Simulation summary

formula & symmetry & system & theory & remark & result \\
\hline
Rh4Ni & I4/m & at 5 GPa & r2SCAN & - & V/N 12.9 Å3/atom \\
magnesium sulfate & #31 & in the unit cell of CdSO4 & rMGGAC & - & calculated minimum vertical band gap 6.355 eV \\
Al4 Nb1 Zr1 & #216 & - & SCAN+rVV10 & - & V/N 16.5 Å3/atom \\
Ge3 S1 Se2 & #15 & - & PET-OMAD-S (machine-learned potential) & - & formation energy from the elements -0.25 eV atom⁻¹ \\
In1 O2 Y1 & #194 & - & LDA & - & V/N 16.2 Å3/atom \\
Pt1 S1 Sn1 Te3 & #156 & under uniaxial strain of +0.5% in the [11-20] direction & r2SCAN+D3(BJ) & - & length of lattice vector a 4.000 Å; unit cell dimension c 11.32 Å; calculated density 7.685 g/cm^3; avg. NN distance rNN 2.726 Å; shortest S–neighbor distance in the first coordination shell 2.701 Å; longest S–X distance (X = first-shell neighbor) 2.707 Å \\
Ge2 S1 Se2 Te1 & #156 & - & LDA & doubtful: it includes the strain energy of another functional's geometry & formation energy from the elements -0.11 eV atom⁻¹ \\
vacancy-ordered double perovskite cesium hexabromostannate & #225 & - & N12 & - & lowest optical-branch frequency at the BZ center (negative for an imaginary mode) 19.46 1/cm; direction-averaged optical dielectric constant 3.122; mean long-wavelength refractive index 1.767; birefringence (ne − no) 0.000 \\